DFT results

| crystal | symmetry | case | method | remark | result |
|---|---|---|---|---|---|
| BCl₃ on an amorphous SiO₂ surface with an Si-CH₃ density of 4.1 nm⁻² | - | coverage 0.69 per nm², reacted: split into BCH3Cl2 (with CH3 from the surface, unbound) and Cl (on Si), 1 B-Cl bond opened | ωB97M-V//r2SCAN+rVV10 | not checked against measurements; one small patch, and a learned potential made the glass; other products may be lower | reactive adsorption energy from the gas (negative if exothermic) -0.78 eV |
| a-InGaZnO₄ | - | O atom (bonded to 2 In and 2 Zn; 2.76 Å from the defect) at an O vacancy holding two H (charge +2; as one H on metal and a hydroxyl; the missing O was bonded to 3 In and 1 Ga; nearest metals In at 2.1 Å, In at 2.2 Å, Ga at 2.3 Å, In at 2.4 Å and Ga at 3.4 Å) | r2SCAN | not checked against measurements; a learned potential made the glass; without the cell's charged background, about 0.2 eV higher per unit of positive charge; with the core hole its sign may differ | initial-state O 1s core-level shift (CLS) from the mean O binding energy in the defect-free film -0.28 eV; O 1s BE shift (initial state only, same atom, defective minus pristine) 0.28 eV |
| SiClI₃ on Si-terminated TiSi(210) (b < c < a setting) | - | - | optB88-vdW//rev-vdW-DF2 | the same calculation in rev-vdW-DF2 missed its lab check on binding energies; an adsorbate has partly split; some starts fell apart, so it may be short-lived | harmonic ΔG_ads at 200 °C, 10 Pa -1.16 eV; harmonic ΔG_ads at 300 °C, 10 Pa -0.90 eV; harmonic ΔG_ads at 400 °C, 10 Pa -0.65 eV |
| 4-atom Cu cluster on single-layer hexagonal BN | - | lowest-energy isomer identified, without surface reaction | rev-vdW-DF2 | the same calculation in r2SCAN+rVV10 missed its lab check | per-atom dissociation energy of the supported cluster into isolated adatoms 1.43 eV; ΔE for detaching one adatom to infinite separation on the surface 2.19 eV; energy per atom relative to the bulk metal 1.81 eV; cohesive energy per atom of the adsorbed cluster, including its bonding to the surface, vs. free atoms (positive = bound) 1.79 eV; E_2 + E_2 − E_N (adsorbed clusters, N the total number of atoms) 1.10 eV |
| isolated neutral Tc–Ir diatomic system | - | pair energy minus the sum of the isolated-atom energies, lowest state found | scalar-relativistic Hartree-Fock | not checked against measurements; lacks spin-orbit coupling, which matters here | energy relative to the separated atoms at R = 1.1 Å 146.6 eV; energy relative to the separated atoms at R = 1.2 Å 90.00 eV; energy relative to the separated atoms at R = 1.3 Å 54.98 eV; energy relative to the separated atoms at R = 1.4 Å 33.71 eV; energy relative to the separated atoms at R = 1.5 Å 20.94 eV; energy relative to the separated atoms at R = 1.6 Å 13.41 eV |
| gas-phase reaction GaI3 + H2S → GaI2(SH) + HI | - | - | ωB97M-V//PBE0-D3(BJ) | not checked against measurements | reaction enthalpy ΔH_r at T = 298 K 33.8 kJ/mol; ΔG (298 K, 1 bar) 31 kJ/mol; ΔG (500 K, 1 bar) 29 kJ/mol; ΔG (700 K, 1 bar) 25 kJ/mol |
| hexagonal BaCuP | #194 | r2SCAN-relaxed structure | r2SCAN | - | ballistic conductance per unit area across the (0001) plane 0.0490 ×10¹⁵ S/m²; ballistic conductance per unit area across the (10-10) plane 0.0788 ×10¹⁵ S/m²; ballistic conductance per unit area across the (11-20) plane 0.0789 ×10¹⁵ S/m²; ballistic conductance per unit area across the (10-11) plane 0.0762 ×10¹⁵ S/m² |
| fluorinated α-Al2O3(0001), with 15.3 F per nm² | - | ligand transfer F* + HCl → Cl* + HF, which hands Cl to a top Al atom (originally bonded to 3 O and 3 F), 1.37 nm² cell | r2SCAN+rVV10 | this method missed its lab check on barriers; a lower path may exist | activation energy from the adsorbed state 3.32 eV; E_TS relative to the separated reactants 3.17 eV; reverse activation barrier relative to the adsorbed products 2.17 eV; overall barrier including desorption (largest rise from any state to a later one) 3.32 eV |
| AlN | - | Ge_N defect, total spin moment of 0 μB in the +5 charge state and 1 μB in the +4 charge state | HSE06 | one charge is never the lowest (negative U); an unsure charge correction; such energies were too low in their lab check | vertical optical emission energy, conduction band to defect, charge +5 before capture 2.68 eV; vertical photoionization energy for hole emission from charge state +5 2.91 eV |
| monoclinic ZrO₂(-111) hydroxylated to 4.5 bridged OH groups/nm² | - | reacted SiHCl3 (split into Cl2HSi (on O and Zr) and Cl (on Zr)), surface coverage 0.75 nm⁻² | r2SCAN on r2SCAN+rVV10 geometries | other products may be lower | ΔE_vac (adsorbate-covered minus adsorbate-free surface) 0.90 eV |
| Si | - | Moᵢ defect, neutral charge state | PBEsol (partly with r2SCAN force constants) + T-matrix and Boltzmann transport | the same calculation in r2SCAN missed its lab check; from a small supercell, whose images affect the defect strongly | threshold defect concentration (10% decrease in lattice thermal conductivity κ_lat, 300 K) 4.9e+18 cm^-3; threshold defect concentration (50% decrease in lattice thermal conductivity κ_lat, 300 K) 7.5e+19 cm^-3 |
| clean Ru(0001) surface | - | reaction Ta(NMe2)5 → C10H29N5Ta* + H* (by C-H scission; Ta(NMe2)5 = pentakis(dimethylamido)tantalum) at a full inhibitor layer of aniline (bound by aniline → C6H6N* + ½ H2; 1.9 per nm²), less one molecule per cell,, at a gas pressure of 10 Pa, in a 1.57 nm² simulation cell | transition-state theory on rev-vdW-DF2//r2SCAN+rVV10 | not checked against measurements; with estimated vibrations | Arrhenius activation energy E_a with the adsorbed state as initial state, T = 250 °C 0.24 eV; lg(k/s⁻¹) for the reaction starting from the adsorbed state, 250 °C 7.2; log10 of the back-reaction rate constant in s⁻¹ at 250 °C 4.9; log10 of the reactive sticking coefficient at 250 °C -3.2 |
| tetragonal polymorph of ZrO₂ (P42/nmc) with titanium replacing 6.25% of the host cations | - | epitaxial constraint: polar phase (111), biaxial strain 0%, orientation of lowest energy for this phase, 1 SQS, Zr₃₀Ti₂O₆₄ | HSE06 on r2SCAN+rVV10 geometries | not checked against measurements | computed band gap (counting any defect levels) 5.16 eV |
| IrOF₂⁻(g) → IrF₂⁻(g) + O(g) | - | - | ωB97M-V//ωB97X-D3(BJ) | not checked against measurements | D(0 K) 4.33 eV |
| isolated neutral Sn–Sb diatomic system | - | lowest state found, head-on (180° c.m. scattering), c.m. energies | scalar-relativistic r2SCAN | not checked against measurements | minimum approach distance at an energy of 1 eV 2.034 Å; minimum approach distance at an energy of 3 eV 1.941 Å; minimum approach distance at an energy of 10 eV 1.758 Å; minimum approach distance at an energy of 30 eV 1.524 Å; minimum approach distance at an energy of 100 eV 1.242 Å; minimum approach distance at an energy of 300 eV 0.996 Å |
| amorphous phosphosilicate with a 1:8 phosphorus-to-silicon atom ratio (represented by Si₃₂P₄O₇₄) | - | reaction Si-O + NH3 → Si-NH2 + H-O of one molecule with one Si-O bond, one bond chosen as representative, 1.61 Å long, coordination 4 O at the attacked Si and 2 Si at the leaving O, angle at that O 156° | PBE0-D3(BJ) on r2SCAN+rVV10 geometries | the same calculation in r2SCAN+rVV10 missed its lab check on reaction energies; the glass is a bond-switching model; other bonds change too; the attacked bond doesn't fully break | reaction energy relative to the gas-phase molecule and the pristine glass (negative = exothermic) 0.75 eV |